{"formula": "Fe1 Ni1 Pt2", "sg": "P4/mmm", "xc": "DFT-PBEsol", "density of states N(E) averaged over approximately EF ± 0.4 eV [states/eV per atom]": 0.975, "spin polarisation near the Fermi level [%]": -51.16, "maximum spin magnetic moment on a single atom [μ_B]": 3.108}
{"formula": "Fe13Co3", "sg": "P4/mmm", "case": "neutral Fe vacancy (site 4 of 4), 32-atom cell", "xc": "DFT (r2SCAN)", "density of states N(E) averaged over approximately EF ± 0.4 eV [states/eV per atom]": 0.535, "spin polarisation near the Fermi level [%]": -50.56, "total spin moment per cell [μ_B]": 77.76, "maximum spin magnetic moment on a single atom [μ_B]": 2.945}
{"formula": "Sc3 Si5", "sg": "P31m", "case": "neutral vacant silicon site (VSi) (6-fold site), supercell of 24 atoms", "xc": "HISS", "density of states N(E) averaged over approximately EF ± 0.4 eV [states/eV per atom]": 0.246}
{"formula": "Sc2GeTe", "sg": "P63/mmc", "xc": "DFT (LDA)", "density of states N(E) averaged over approximately EF ± 0.4 eV [states/eV per atom]": 0.300}
{"formula": "Ga4N3As", "sg": "Pmn21", "case": "neutral Ga vacancy (site 2 of 4), 32-atom cell", "xc": "SG4", "density of states N(E) averaged over approximately EF ± 0.4 eV [states/eV per atom]": 0.241}
{"formula": "Au1 In1 Pt6", "sg": "P4/mmm", "case": "neutral carbon at an interstitial site (C(i)), supercell of 32 atoms", "xc": "mBEEF", "density of states N(E) averaged over approximately EF ± 0.4 eV [states/eV per atom]": 0.785}
{"formula": "Hf2 Se4 Te2 Ti1", "case": "neutral vacant hafnium site (VHf) (next to 3 Se and 3 Te) in a sheet, supercell of 27 atoms", "xc": "MS-PBEl", "density of states N(E) averaged over approximately EF ± 0.4 eV [states/eV per atom]": 0.193}
{"formula": "Hf2 In1 Te4", "sg": "P2/m", "case": "neutral indium-on-hafnium antisite defect (InHf) (site 2 of 2), supercell of 28 atoms", "xc": "optB88-vdW", "density of states N(E) averaged over approximately EF ± 0.4 eV [states/eV per atom]": 0.329}
{"formula": "Ta4 Te10 W1", "sg": "Cm", "xc": "r²SCAN+SOC", "density of states N(E) averaged over approximately EF ± 0.4 eV [states/eV per atom]": 0.550}
{"formula": "Hf1 In2 Ir2 Pd1 Ti2 Zn1", "sg": "Amm2", "xc": "DFT (LDA)", "density of states N(E) averaged over approximately EF ± 0.4 eV [states/eV per atom]": 0.565}
{"formula": "C6 Nb3 V2 W1", "sg": "Pm", "case": "neutral vacant niobium site (Va(Nb)) (site 2 of 3), supercell of 24 atoms", "xc": "DFT (r2SCAN)", "density of states N(E) averaged over approximately EF ± 0.4 eV [states/eV per atom]": 0.370}
{"formula": "Co2 Fe3 Mn3 Ni2", "sg": "P4mm", "case": "substitutional copper impurity at the nickel site (CuNi) (site 1 of 2), 12.5% Cu substitution", "xc": "DFT-PBEsol", "remark": "doubtful", "density of states N(E) averaged over approximately EF ± 0.4 eV [states/eV per atom]": 1.327, "spin polarisation near the Fermi level [%]": 11.18, "total spin moment per cell [μ_B]": 32.89, "maximum spin magnetic moment on a single atom [μ_B]": 2.245}
{"formula": "CrRh3", "sg": "Pm-3m", "xc": "DFT (r2SCAN)", "density of states N(E) averaged over approximately EF ± 0.4 eV [states/eV per atom]": 1.032, "spin polarisation near the Fermi level [%]": 24.84, "maximum spin magnetic moment on a single atom [μ_B]": 2.920}
{"formula": "B2 RuAl", "sg": "Pm-3m", "case": "As substituting for Ru, 12.5% As", "xc": "vdW-DF3-opt1", "remark": "doubtful", "density of states N(E) averaged over approximately EF ± 0.4 eV [states/eV per atom]": 0.558}
{"formula": "Hf5 Te4", "sg": "I4/m", "case": "substitutional molybdenum impurity at the hafnium site (MoHf) (12-fold site), 1/15 substitution", "xc": "hybrid DFT (HSE06)", "density of states N(E) averaged over approximately EF ± 0.4 eV [states/eV per atom]": 0.395}
{"formula": "Al3 Ge2 Sc2", "sg": "C2/m", "xc": "hybrid DFT (HSE06)", "density of states N(E) averaged over approximately EF ± 0.4 eV [states/eV per atom]": 0.256}
{"formula": "Ir3 Ru1", "sg": "P4/mmm", "case": "neutral vacant ruthenium site (VRu), supercell of 32 atoms", "xc": "AM05", "density of states N(E) averaged over approximately EF ± 0.4 eV [states/eV per atom]": 0.980}
{"formula": "C1 N5 Ta5 W1", "sg": "Pm", "case": "substitutional fluorine impurity at the nitrogen site (FN) (site 1 of 5), 1/10 substitution", "xc": "hybrid DFT (HSE06)", "density of states N(E) averaged over approximately EF ± 0.4 eV [states/eV per atom]": 0.222}
{"formula": "Ca2 Ga1 Zn7", "sg": "P-4m2", "xc": "DFT-PBEsol", "density of states N(E) averaged over approximately EF ± 0.4 eV [states/eV per atom]": 0.420}
{"formula": "N1 Ta1", "sg": "P-62m", "case": "substitutional lithium impurity at the tantalum site (LiTa) (6-fold site), 1/18 substitution", "xc": "DFT-PBEsol", "density of states N(E) averaged over approximately EF ± 0.4 eV [states/eV per atom]": 0.169}
{"formula": "B1 La2 Pd4 Rh2", "sg": "P4/mmm", "case": "neutral vacant palladium site (VPd) (13-fold site), supercell of 36 atoms", "xc": "DFT-PBEsol", "density of states N(E) averaged over approximately EF ± 0.4 eV [states/eV per atom]": 0.210}
{"formula": "Bi1 Ga1 Ge3 Te6", "sg": "Cm", "case": "neutral copper at an interstitial site (Cu(i)), supercell of 33 atoms", "xc": "rVV10", "density of states N(E) averaged over approximately EF ± 0.4 eV [states/eV per atom]": 0.363}
{"formula": "Pd2Au3In", "sg": "Fddd", "case": "Ga substituting for In, 16.7% Ga", "xc": "DFT (r2SCAN)", "density of states N(E) averaged over approximately EF ± 0.4 eV [states/eV per atom]": 0.321}
{"formula": "Co4 Ni1 Pd2", "sg": "R3m", "case": "substitutional iridium impurity at the cobalt site (IrCo) (next to 9 Co and 3 Ni), 6.25% Ir substitution", "xc": "DFT-PBEsol", "density of states N(E) averaged over approximately EF ± 0.4 eV [states/eV per atom]": 1.187, "spin polarisation near the Fermi level [%]": -56.14, "total spin moment per cell [μ_B]": 31.5, "maximum spin magnetic moment on a single atom [μ_B]": 1.877}
{"formula": "AuCu4Zn4", "sg": "I4/mmm", "case": "Hg substituting for Zn, 1 in 12", "xc": "WC", "density of states N(E) averaged over approximately EF ± 0.4 eV [states/eV per atom]": 0.286}
{"formula": "Ti2MoC3", "sg": "Pnma", "xc": "vdW-DF3-opt2", "density of states N(E) averaged over approximately EF ± 0.4 eV [states/eV per atom]": 0.351}
{"formula": "Pt8 Ti1", "sg": "I4/mmm", "case": "substitutional gold impurity at the titanium site (AuTi), 20% Au substitution", "xc": "r²SCAN+SOC", "density of states N(E) averaged over approximately EF ± 0.4 eV [states/eV per atom]": 0.904}
{"formula": "Co1 La1 Sr1 Y2", "sg": "P4/mmm", "case": "neutral vacant strontium site (VSr), supercell of 30 atoms", "xc": "DFT-PBEsol", "density of states N(E) averaged over approximately EF ± 0.4 eV [states/eV per atom]": 1.187}
{"formula": "Au1 Cu2 In1 Sn4", "sg": "P-3m1", "case": "substitutional platinum impurity at the copper site (PtCu), 1/8 substitution", "xc": "SCAN", "density of states N(E) averaged over approximately EF ± 0.4 eV [states/eV per atom]": 0.404}
{"formula": "Ti4GeC2Bi", "sg": "P-6m2", "xc": "vdW-DF3-opt2", "density of states N(E) averaged over approximately EF ± 0.4 eV [states/eV per atom]": 0.614}
{"formula": "La2RuPt3As4", "sg": "P-4m2", "case": "neutral Pt vacancy (5-fold site), 30-atom cell", "xc": "hybrid DFT (HSE06)", "density of states N(E) averaged over approximately EF ± 0.4 eV [states/eV per atom]": 0.389}
{"formula": "As2 P3 Ta5", "sg": "P-6m2", "case": "neutral phosphorus-on-arsenic antisite defect (PAs), supercell of 30 atoms", "xc": "BEEF-vdW", "density of states N(E) averaged over approximately EF ± 0.4 eV [states/eV per atom]": 0.187}